DFT-HSE06 run on diamond cubic silicon (Fd-3m), Au-Na pair (Au(Si)–Na(i)), charge -1, spin 1/2, about C1 symmetry, nucleus: Si with 4 Si at 2.35 to 2.36 Å, 5.89 Å from the atom with the most spin (remark: the isotropic part lacks core polarization) finished: eigenvalue of A(²⁹Si) closest to zero = -17.9 MHz, ²⁹Si A-tensor principal component of second-largest magnitude = -19.1 MHz, ²⁹Si A-tensor eigenvalue of greatest magnitude = -29.6 MHz
DFT-HSE06 run on 3C-silicon carbide, B-B pair (BC–BC), 3C polytype, charge +1, spin 1/2, about Cs symmetry, nucleus: Si with 3 C at 1.88 to 1.89 Å and 1 B at 1.96 Å, 1.96 Å from the atom with the most spin, mean of 2 alike (remark: probably depends on the cell's size; the isotropic part lacks core polarization) finished: eigenvalue of A(²⁹Si) closest to zero = 4.12 MHz, ²⁹Si A-tensor principal component of second-largest magnitude = 17.1 MHz, ²⁹Si A-tensor eigenvalue of greatest magnitude = 17.7 MHz
DFT-HSE06 run on hafnium silicate (HfSiO4) (I41/amd), Sn-for-Hf substitution (SnHf), charge +1, spin 1/2, about C1 symmetry, nucleus: Si with 4 O at 1.60 to 1.66 Å, 1.66 Å from the atom with the most spin (remark: the isotropic part lacks core polarization) finished: eigenvalue of A(²⁹Si) closest to zero = 19.8 MHz, ²⁹Si A-tensor principal component of second-largest magnitude = 22.1 MHz, ²⁹Si A-tensor eigenvalue of greatest magnitude = 22.8 MHz
DFT-HSE06 run on sinoite (disilicon dinitride oxide), Al-B pair (AlSi–BSi), charge 0, spin 1, about C1 symmetry, nucleus: Si with 1 O at 1.60 Å and 3 N at 1.70 to 1.81 Å, 4.29 Å from the atom with the most spin (remark: the isotropic part lacks core polarization) finished: eigenvalue of A(²⁹Si) closest to zero = 13.3 MHz, ²⁹Si A-tensor principal component of second-largest magnitude = 13.6 MHz, ²⁹Si A-tensor eigenvalue of greatest magnitude = 14.2 MHz
DFT-HSE06 run on corundum (alumina), Si-Zr pair (SiAl–ZrAl), charge +1, spin 1/2, about C1 symmetry, nucleus: Si with 6 O at 1.69 to 1.91 Å, part of the defect, 3.31 Å from the atom with the most spin (remark: this charge is never the stable one; the isotropic part lacks core polarization) finished: eigenvalue of A(²⁹Si) closest to zero = -69.3 MHz, ²⁹Si A-tensor principal component of second-largest magnitude = -69.6 MHz, ²⁹Si A-tensor eigenvalue of greatest magnitude = -74.9 MHz
DFT-HSE06 run on ferroelectric orthorhombic hafnium oxide, C-Si pair (CO–SiHf), charge +1, spin 1/2, on the O site with 4 Hf at a mean 2.18 Å, about C1 symmetry, nucleus: Si with 3 O at 1.66 to 1.68 Å and 1 C at 1.85 Å, part of the defect, 1.85 Å from the atom with the most spin (remark: the electron may be partly the host's own; the isotropic part lacks core polarization) finished: eigenvalue of A(²⁹Si) closest to zero = 30.7 MHz, ²⁹Si A-tensor principal component of second-largest magnitude = 38.7 MHz, ²⁹Si A-tensor eigenvalue of greatest magnitude = 40.0 MHz